[PBEsol] Ta2SiGe3 (space group Cm), fixed Mo2SiGe3 cell: room-temperature resistivity = 8.4 μΩ cm [measured: unstrained TaGe1.5Si0.5 (alloy, P6222): resistivity 46 μΩ cm (298 K)]